First-principles data

At the r2SCAN ΔSCF level, a metal with a share of the trapped electrons at an O vacancy holding one H (charge -1; with two electrons trapped on metals) in a-InGaZnO (In:Ga:Zn = 3:1:1) (remark: not checked against measurements; a learned potential made the glass; most sites may ionize in a larger cell; some sites aren't minima in HSE06; some sites include a lasting rearrangement of the glass; most sites are probably less stable than at charge +1) shows an intersite spread in the chemical shift of the Ga 2p photoelectron binding energy (1σ, restricted to the 14 sites where that atom is Ga) of 0.31 eV.